Ba3FeTa2O9 (P-3m1) / r²SCAN+U / current spin polarization along the optimal direction: 0.0 % / maximum altermagnetic splitting ΔE_max: 0.00 eV / mean altermagnetic band splitting: 0.000 eV
Hf3Te2S2Br4 (P2/m) / HSE06 / theoretical E_g: 1.22 eV